Calculated properties

amorphous InGaZnO4, Ga atom (bonded to 5 O; 3.89 Å from the defect) at an O vacancy holding one H (charge -1; as H on metal; the missing O was bonded to 2 In and 1 Ga; nearest metals In at 1.9 Å, In at 2.5 Å, Ga at 3.1 Å, Ga at 3.7 Å and Ga at 3.8 Å); r2SCAN (remark: not checked against measurements; a learned potential made the glass; it may ionize in a larger cell; metals trap two of the electrons, and in HSE06 such forms are almost never as stable as charge +1; without the cell's charged background, about 0.2 eV higher per unit of positive charge; with the core hole its sign may differ); initial-state Ga 1s core-level binding energy shift relative to the Ga average in the defect-free film 0.03 eV; initial-state chemical shift of the Ga 1s XPS binding energy from the same atom's defect-free value -0.02 eV
Al(C<sub>2</sub>H<sub>5</sub>)<sub>2</sub>Br(ads) → Al(C<sub>2</sub>H<sub>5</sub>)Br(ads) + C<sub>2</sub>H<sub>5</sub>(ads) on γ-TiAl(110) with Al termination; optB88-vdW//rev-vdW-DF2 (remark: this method puts whole depositions too far uphill); ΔE<sub>rxn</sub> (species adsorbed separately) -0.06 eV
gaseous BH2(NHtBu), name: (tert-butylamino)borane; PBE0-D3(BJ)//ωB97X-D3(BJ); vertical IP 9.69 eV
non-polar orthorhombic (Pbcn) HfO2 with Ce on 12.5% of the cation sites, with the dopants filling adjacent cation planes in turn, normal to the polar phase's c axis, relaxed lattice, Hf<sub>28</sub>Ce<sub>4</sub>O<sub>64</sub> simulation cell; PBEsol; shortest lattice parameter of the pseudocubic cell 4.992 angstrom; intermediate pseudo-cubic cell parameter 5.224 angstrom; long-axis lattice parameter of the pseudocubic cell 5.681 angstrom
β-Si3N4 (P63/m), As on Si's site, in its lowest form at each charge; HSE06 (remark: not checked against measurements); ε(-1/-3) − E<sub>VBM</sub> at ΔV/V = -1.5% (hydrostatic) 4.965 eV; ε(-1/-3) − E<sub>VBM</sub> at ΔV/V = +1.5% (hydrostatic) 4.866 eV; defect level E(-1/-3) − E<sub>v</sub>, (001) biaxial strain of -2% 4.904 eV; defect level E(-1/-3) − E<sub>v</sub>, (001) biaxial strain of +2% 4.903 eV; thermodynamic transition level (-1/-3) relative to the valence band maximum, uniaxial stress along [100] giving -1% strain, energetically preferred orientation 4.934 eV; thermodynamic transition level (-1/-3) relative to the valence band maximum, uniaxial stress along [100] giving +1% strain, energetically preferred orientation 4.920 eV
a-Al<sub>2</sub>O<sub>3</sub> with a surface OH coverage of 7.2 per nm², reaction O-[C4H12NSi]* + HfCl4 → O-HfCl3* + [C4H12NSi]Cl at a full inhibitor layer of bis(dimethylamino)dimethylsilane (bound by SiMe2(NMe2)2 + H* → SiC4H12N* + C2H7N; 1.8 per nm²), less one molecule per cell,, surface cell area 1.11 nm², p = 10 Pa; transition-state theory on rev-vdW-DF2//r2SCAN+rVV10 (remark: not checked against measurements; an unconfirmed saddle; one patch of a glass that a learned potential made; the slab has a lower form; with estimated vibrations); common logarithm of the net per-site reaction rate in s⁻¹ at 150 °C, competition from other reactions ignored -16.2; common logarithm of the net per-site reaction rate in s⁻¹ at 250 °C, competition from other reactions ignored -10.6; common logarithm of the net per-site reaction rate in s⁻¹ at 350 °C, competition from other reactions ignored -6.8
orthorhombic Hf0.5Zr0.5O2(100) on amorphous Al2O3, model's 4 O atoms bonded to two Al, one Hf and one Zr in the orthorhombic Hf0.5Zr0.5O2 in a stack; PBEsol on HSE06 geometries (remark: atoms' shifts narrowly missed their lab check; one small model of the interface; the alloy is an ordered stand-in); mean initial-state O 1s binding-energy shift (relative to the mean line inside the orthorhombic Hf0.5Zr0.5O2) -0.06 eV; lowest initial-state O 1s binding-energy shift (relative to the mean line inside the orthorhombic Hf0.5Zr0.5O2) -0.15 eV; highest initial-state O 1s binding-energy shift (relative to the mean line inside the orthorhombic Hf0.5Zr0.5O2) -0.02 eV
short-circuited Mo(110)/Hf<sub>0.5</sub>Zr<sub>0.5</sub>O<sub>2</sub>(001)/Mo(110) capacitor with a polar Pca2_1 film, 8 cation planes thick, ordered alloy, bcc Mo strained to fit the film, abrupt single-domain model, polarization counted from cubic fluorite, with 1/2 O removed and 1/2 F added for each outermost cation at its top interface, polarized toward the top interface; r2SCAN+rVV10 (remark: not checked against measurements; includes any change in the interface's reconstruction); energy change from the stoichiometric interface (relative to O2 and F2 at 0 K, uncorrected) 0.10 eV per O replaced
substitutional molybdenum on an copper site in a-Cu<sub>50</sub>Zr<sub>50</sub>, averaged over sites; r2SCAN (remark: not checked against measurements; a learned potential made the glass; some hops differ from the host atom's; only 1 site gave a value; sites were chosen for an easy hop of the host's atom); binding energy to a neighboring Cu vacancy (positive = attractive) 0.22 eV
one In atom on free-standing monolayer 1T-PtSe2 with one Se vacancy in the upper face; RPBE on r2SCAN+rVV10 geometries (remark: not checked against measurements; may not be converged; the highest hop lies on one face, not in the crossing); penetration barrier from above, relative to the landing site 1.41 eV; penetration barrier from below, relative to the landing site 0.96 eV; barrier to cross the sheet from its most stable binding site 1.17 eV
clean (001) surface of silicon with 2×1 periodicity, reaction SiH2I2(g) → SiH2I* + I* (dissociative adsorption; the two halves go to neighbouring atoms of two dimers in one row) at whichever two nearby dimer atoms give the lowest path (bare Si and bare Si), 2.36 nm² slab cell; HSE06-D3(BJ)//r2SCAN+rVV10 (remark: not checked against measurements; a state with two lone dangling bonds may have a lower, spin-polarized form); E<sub>rxn</sub> (product vs. separated reactants) -3.18 eV
hydrogenated amorphous silicon carbonitride (SiCN:H) with 21% H (modelled as Si46N32C26H28), reaction Si-H + NH3 → Si-NH2 + H2 of one molecule with one Si-H bond, at one 1.49 Å bond picked for a low transition state, with the attacked Si bonded to 1 H and 3 N, and the leaving H to 1 Si, at the transition state; r2SCAN+rVV10 (remark: the glass is a bond-switching model; other bonds change too; the highest of 2 saddles); attacked-Si Bader charge 3.09 e; net Bader charge on the departing H -0.53 e; net Bader charge on the reacting molecule's N -1.51 e; Bader charge on the transferred H atom 0.36 e
O<sub>2</sub> at the S site of a free-standing CdI2-type (1T) SnS<sub>2</sub> monolayer; dielectric-dependent range-separated hybrid r2SCAN; favored charge state with the Fermi energy at the gap centre 0.00 e; highest thermodynamically stable charge state 2 e; most negative thermodynamically stable charge 0.00 e
the gas-phase dissociative electron attachment e⁻ + CHCl → CH + Cl⁻; B2GP-PLYP-D3(BJ)//ωB97X-D3(BJ) (remark: not checked against measurements; a ground state's spin is unsure); thermochemical threshold at 0 K 0.41 eV
gaseous B(CH2SiMe3)Cl, name: chloro(trimethylsilylmethyl)boron; ωB97M-V//ωB97X-D3(BJ) (remark: not checked against measurements); adiabatic electron affinity EA_ad 0.74 eV
clean Ru(0001), RuO4 adsorbed on a full inhibitor layer of 2,2,6,6-tetramethyl-3,5-heptanedione (enol) (bound by Hthd → C11H19O2* + ½ H2; 1.9 per nm²), less one molecule per cell,, lateral cell area: 1.57 nm²; transition-state theory on r2SCAN+rVV10 (remark: not checked against measurements; the adsorbed precursor has a lower state, perhaps behind a barrier; with estimated vibrations); molecular desorption activation energy from the local Arrhenius slope at 250 °C 4.90 eV; log10 A (s⁻¹), molecular desorption, 250 °C 17.7; 150 °C rate constant for desorption as the intact molecule, as log10(k/s⁻¹) -40.7; 250 °C rate constant for desorption as the intact molecule, as log10(k/s⁻¹) -29.5; 350 °C rate constant for desorption as the intact molecule, as log10(k/s⁻¹) -21.9
clean, distorted cubic TaN(100) surface, surface Ta atom (bonded to 5 N, and to Si of the adsorbate; 0.6 Å below the adsorbate-free surface's top heavy atom) beside reacted SiMe3(NHSiMe3) (split into C3H10NSi (on Ta) and C3H9Si (on Ta)), adsorbed at an areal density of 0.65/nm²; PBEsol ΔSCF on r2SCAN+rVV10 geometries (remark: its lab check passed, but had no case like this; the thin slab distorts; the surface is metastable, as it has a lower form; the slab is probably too thin, so it may be 0.4 eV off; its calibration, in a metal, may not carry over; other products may be lower); E<sub>B</sub>(Ta 4f7/2) (E<sub>F</sub> = 0, calibrated to one experimental line) 23.47 eV
amorphous mixed oxide of indium, gallium and zinc in the atomic proportions 1:1:2, O atom (neighbours Zn at 1.89 Å (which has 4 O), Zn at 1.98 Å (3 O), Zn at 2.05 Å (4 O), Zn at 2.27 Å (4 O); 2.54 Å from the defect) at an O vacancy holding two H (charge 0; as two H on metals; the missing O was bonded to 1 In and 3 Zn; nearest metals Zn at 1.8 Å, In at 2.1 Å, Zn at 2.1 Å, Zn at 2.6 Å and Zn at 3.5 Å); HSE06 ΔSCF on r2SCAN geometries (remark: not checked against measurements; a learned potential made the glass); O 1s BE shift vs. mean O BE of the defect-free film 0.14 eV
individual Ti atom on a free-standing 1H-WS<sub>2</sub> monolayer in which O occupies one S site of the upper S plane, landing site when arriving from above; r2SCAN+rVV10; Bader charge on the Ti atom 1.32 e; Hirshfeld magnetic moment of Ti 1.44 Bohr magnetons; net spin magnetization 2 Bohr magnetons; nearest-neighbor Ti–O distance 1.83 angstrom; nearest-neighbor Ti–S distance 2.46 angstrom; nearest-neighbor Ti–W distance 2.62 angstrom
hydroxylated (101) face of α-cristobalite SiO<sub>2</sub> with 4.9 OH nm⁻² present as single silanols, band of the skeletal bend at Mo bonded to three N and O (mixed with the skeletal bend at C bonded to three C and N; the lower in wavenumber of 2 such; 2 modes per cell) at the reacting site after the step O-H* + Mo(NtBu)2(NMe2)2 → O-Mo(NtBu)2(NMe2)* + HNMe2, lateral cell size 1.6 nm²; r2SCAN+rVV10 (remark: not checked against measurements; the product may have lower forms; less sure, as it couples to atoms that were held); infrared band strength per cell for out-of-plane polarisation 13 km/mol
RuAl (Pm-3m), Ni migration by the vacancy mechanism, on Al's site, paired with a vacancy of Al; optB86b-vdW on r2SCAN geometries (remark: not checked against measurements; a lower, disordered structure isn't counted; an upper bound; activation energies built on it missed their lab check); E<sub>m</sub> (3D) 3.11 eV; highest saddle-point energy for solute jumps, relative to the most stable solute–vacancy pair 1.57 eV
gaseous CFI3, name: fluorotriiodomethane; PBE0-D3(BJ)//ωB97X-D3(BJ); vertical IP 8.94 eV
gas-phase dissociation WO(NMe2)2 → W(NMe2)2 + O; ωB97M-V//ωB97X-D3(BJ) (remark: not checked against measurements; a ground state's spin is unsure); energy required to break the bond at T = 0 K 7.80 eV
rutile GeO<sub>2</sub>, Ge vacancy (VGe), S = 1 center with charge -2, pseudo-C<sub>i</sub> symmetry; r2SCAN on HSE06 geometries; sum of Ge atomic spin populations -0.04 electrons; sum of O atomic spin populations 2.04 electrons
3C-SiC crystal (F-43m) with 1.8×10²¹ tin atoms per cubic centimeter incorporated on 3.7% of its silicon sites, periodic neutral impurities, r2SCAN lattice of the undoped host, spin-orbit coupling neglected; r2SCAN (remark: not checked against measurements); doping-induced valence band edge shift (aligned at the host cores) 0.059 eV; spectral weight retained by the valence band edge 88 %; Sn character of the VBM 5.5 %; dopant-induced CB edge shift (host-core reference) 0.015 eV; remaining spectral weight at the bottom of the conduction band 98 %; Sn contribution to the conduction band minimum 4.7 %
hydroxylated tetragonal SrTiO3(001), SrO-ended, with 3.3 OH that bridge two Sr and 3.3 lattice OH per nm², etch step *Sr + *OH + HF(g) + NH3(g) → *Sr-F + H2O(g) + NH3(g) (HF turning OH into H2O, with NH3 as the proton's relay, with its F going to Sr), lateral cell area of 1.21 nm²; RPBE//r2SCAN+rVV10 (remark: not checked against measurements; a barrierless path may exist; a higher saddle may lie on the way; the saddle covers only a later part of the step; the saddle covers only part of the step; the saddle may be that of another motion; the surface is metastable, as it has a lower form); E<sub>a</sub>,rev (from the adsorbed products) 0.41 eV
wz-Ga<sub>0.75</sub>Sc<sub>0.25</sub>N with a cation-site Y concentration of 16.7%, no applied stress, one SQS realization with cell contents Ga<sub>28</sub>Sc<sub>12</sub>Y<sub>8</sub>N<sub>48</sub>, uniformly poled (one domain); r2SCAN+rVV10 (remark: not checked against measurements); elastic stiffness C<sub>11</sub> 245 GPa; elastic stiffness C<sub>12</sub> 139 GPa; elastic stiffness C<sub>13</sub> 122 GPa; elastic stiffness C<sub>33</sub> 188 GPa; elastic stiffness C<sub>44</sub> 72 GPa
clean Mo(110), Mo(CO)6 adsorbed on a full inhibitor layer of (dimethylamino)trimethylsilane (bound by SiMe3(NMe2) → SiC5H14N* + ½ H2; 2.0 per nm²), less one molecule per cell,, lateral cell area: 1.54 nm²; transition-state theory on rev-vdW-DF2//r2SCAN+rVV10 (remark: not checked against measurements; the adsorbed molecule has taken so much charge that it has all but reacted; with estimated vibrations); molecular desorption activation energy from the local Arrhenius slope at 250 °C 5.34 eV; 150 °C rate constant for desorption as the intact molecule, as log10(k/s⁻¹) -43.1; 250 °C rate constant for desorption as the intact molecule, as log10(k/s⁻¹) -30.9; 350 °C rate constant for desorption as the intact molecule, as log10(k/s⁻¹) -22.7
intermetallic Al<sub>3</sub>Nb (I4/mmm), Nb randomly substituted for Al, 3.1 point defects per 100 sites of the D0₂₂ lattice, corresponding to 4% of the aluminum sites; PBEsol; r.m.s. atomic displacement √⟨u²⟩ relative to the lattice sites 0.04 angstrom; largest principal strain against the perfect crystal at equal volume (in any cell, uncertain by up to 2 points) 0.7 %
intermetallic Li<sub>2</sub>RhAl (F-43m), Fuchs–Sondheimer p = 0, no grain-boundary scattering, averaged over orientations; r2SCAN + a Boltzmann size-effect model (remark: not checked against measurements; its bulk resistivity comes from a calculation that missed its lab check); thin-film resistivity at 295 K and 5 nm thickness 16.1 uOhm cm; thin-film resistivity at 295 K and 10 nm thickness 11.9 uOhm cm; thin-film resistivity at 295 K and 20 nm thickness 9.56 uOhm cm; thin-film resistivity at 295 K and 50 nm thickness 8.17 uOhm cm
Al (Fm-3m), B bound to a monovacancy; r2SCAN+rVV10 on rescaled r2SCAN geometries (remark: not checked against measurements); log₁₀(N<sub>vac</sub>/N<sub>host</sub>) for a trapped B fraction of 0.5 at T = 100 °C -3.7; log₁₀(N<sub>vac</sub>/N<sub>host</sub>) for a trapped B fraction of 0.5 at T = 400 °C -2.5; log₁₀(N<sub>vac</sub>/N<sub>host</sub>) for a trapped B fraction of 0.5 at T = 800 °C -2.0
gas-phase reaction BCl2(NEtMe) → BCl2(NHMe) + C2H4; CCSD(T)//PBE0-D3(BJ) (remark: not checked against measurements); one-step enthalpic barrier at 298 K 349.0 kJ mol⁻¹